{"formula": "orthorhombic ordered Sn0.5Ge0.25Si0.25", "sg": "Fmm2", "xc": "PET-MAD-S 1.6 (machine-learned potential)", "Debye temperature (elastic) [K]": 237.6}
{"formula": "CaGa2Te4", "sg": "Cccm", "xc": "PET-OMat-S (machine-learned potential)", "Debye temperature (elastic) [K]": 166.1}
{"formula": "tetragonal PtYP2", "sg": "I-4m2", "xc": "PBEsol", "Debye temperature (elastic) [K]": 367.4}
{"formula": "HfZrAu2", "sg": "P4mm", "xc": "PBEsol", "Debye temperature (elastic) [K]": 267.8}